Crystal; Symmetry; Method; Result
NdMnPO; P4/nmm; r²SCAN; volume 18 Å³/atom
NbCrNi₆; Pmm2; r²SCAN; ρλ product along the least favorable axis 34.3 ×10⁻¹⁶ Ω m²
Mg₃IrGa₃Ge₂; P-62m; r²SCAN; DOS at E_F with SOC 0.39 per eV per atom
Mn₃FeRh₂As₃; Amm2; r²SCAN; "mean atoms-in-molecules (AIM) charge on Mn 0.94 e; mean atoms-in-molecules (AIM) charge on Fe 0.37 e; mean atoms-in-molecules (AIM) charge on Rh -0.49 e; mean atoms-in-molecules (AIM) charge on As -0.73 e"
Sr₂Cu₂ZnAl; Ibam; r²SCAN; "per-atom electron population of the occupied Cu(3d) states 9.8; occupied Cu 3d band centre relative to E_F -3.11 eV; per-atom electron population of the occupied Zn(3d) states 10; occupied Zn 3d band centre relative to E_F -7.31 eV; per-atom electron population of the occupied Al(3p) states 2.9; occupied Al 3p band centre relative to E_F -2.68 eV"
C₁₂H₁₅Cl₂NO₄; P-1; r2SCAN+rVV10 shifted to the HSE06 gap; "index of refraction at 589 nm for light polarized 38° from the c-axis 1.58; refractive index for 589 nm light polarised at an angle of 50° to the a-axis 1.79; 589 nm refractive index along an indicatrix axis inclined at 16° to b 1.85"
SrIrGa; P4/nmm; r²SCAN; "absolute value of the nuclear quadrupole coupling constant of gallium 2.30 MHz; highest pure quadrupole resonance frequency of gallium 1.15 MHz"
NbNi5; F-43m; r²SCAN; "Nb 4d contribution to N(E_F) in states per eV per Nb atom 0.35; Ni 3d contribution to N(E_F) in states per eV per Ni atom 0.59"
YNiZn₄; Pmma; r²SCAN; "ratio of absorption cross-section to particle volume for a small sphere suspended in water at wavelengths of 400 to 700 nm 16 μm²/μm³; ratio of absorption cross-section to particle volume for a small sphere suspended in water at wavelengths of 700 to 1350 nm 5.6 μm²/μm³"
C7H8N2O3S; P-1; r2SCAN+rVV10; "shear modulus 7.7 GPa; Young modulus 20.2 GPa; Poisson's ratio (μ) 0.31; density 1.68 g/cc; modulus of hydrostatic compression 13.8 GPa; universal elastic anisotropy index 3.2"
Yb₂Ni₁₂P₇; P-6; r²SCAN; "hyperbolic bandwidth 0.00 eV; avg. Im ε_inter for λ from 800 to 2500 nm 38"
Zr₆PdIn; I4/mmm; r²SCAN; "optical reflectivity R at 450 nm 51 %; optical reflectivity R at 550 nm 63 %; optical reflectivity R at 633 nm 63 %; optical reflectivity R at 650 nm 63 %"
Rh₂Ir₉Pt; P4/mmm; r²SCAN; "ε_1 at 633 nm -27; imaginary part of the dielectric function at 633 nm 37"
Bi₆Ti₃WO₁₈; P1; r²SCAN; "44 component of the elastic stiffness tensor in Voigt notation 51.4 GPa; 55 component of the elastic stiffness tensor in Voigt notation 65.0 GPa; 66 component of the elastic stiffness tensor in Voigt notation 44.7 GPa; 14 component of the elastic stiffness tensor in Voigt notation -4.5 GPa; 15 component of the elastic stiffness tensor in Voigt notation 1.9 GPa; 16 component of the elastic stiffness tensor in Voigt notation 2.7 GPa"
PrPdSn; Pnma; r²SCAN; "shear modulus 36.2 GPa; Young modulus 95.5 GPa; Poisson's ratio (μ) 0.32; density 8.48 g/cc; modulus of hydrostatic compression 87.2 GPa; universal elastic anisotropy index 0.25"
cubic perovskite caesium cadmium bromide; Pm-3m; r2SCAN+rVV10; energy spacing of the two uppermost valence bands 0.00 eV